First-principles data

Rh<sub>3</sub>Pb intermetallic (space group Fmmm) by GGA-PBEsol (remark: doubtful: it relaxed to a cell whose proportions differ from the given one's by over 8%) → elastic modulus C<sub>33</sub> 298.6 GPa, elastic modulus C<sub>44</sub> 88.01 GPa, Hill-averaged Poisson ratio 0.344, longitudinal wave speed c<sub>L</sub> in a polycrystal 4.758 km s⁻¹, aggregate shear-wave velocity V<sub>S</sub> 2.321 km s⁻¹, θ<sub>D</sub> from the mean sound velocity 311.3 K